First-principles data

DFT (LDA) gives a neutral Sn vacancy (site 5 of 9) in Sn9Si (space group Cm) (30-atom cell, Sn-rich) (remark: doubtful: it includes the strain energy of another functional's geometry) a formation enthalpy of 1.93 eV.
MACE-MPA-0 (machine-learned potential) gives NbVN2 (space group P3m1) (remark: doubtful: it relaxed to a cell whose proportions differ from the given one's by over 8%) a bulk modulus B0 of 177 GPa.